Computed values

compound  space group  system  method  result
iridium (Ir)  Cm  non-spin-polarized  r²SCAN  ΔE_f 0.22 eV atom⁻¹
tantalum hemicarbide (Ta2C)  P63mc  (10-10) slab  r²SCAN  surface energy γ 2.91 J/m^2
ZrW2O6  P21/c  -  r²SCAN  bulk modulus B 267 GPa
Sc2Ba3O6  R-3c  -  r²SCAN  magnetic moment 0.00 Bohr magnetons per atom